| compound | symmetry | system | method | work function [eV] |
|---|---|---|---|---|
| SrAg3Ga2 | C2/m | (110) surface, 12.4 Å film | HSE12s | 3.2 |